crystal, space group, method, energy of formation [eV per atom]
monoclinic CaMg₂Ga₂N₄, "Cm, no. 8", r2SCANh, -0.84
BaPdPtSb2, I4/mmm, DFT (r2SCAN), -0.88